Simulation summary

| compound | space group | method | remark | highest zone-center phonon [cm-1] |
|---|---|---|---|---|
| CaPtAl | P-62m | PBEsol | without LO-TO splitting | 335 |
| YTaN2 | Pnma | PET-MAD-S 1.6 (machine-learned potential) | without LO-TO splitting | 672 |